crystal; symmetry; functional; density of states within about 0.4 eV of the Fermi level [states/eV per atom]
WAs; P63mc; PBE; 0.951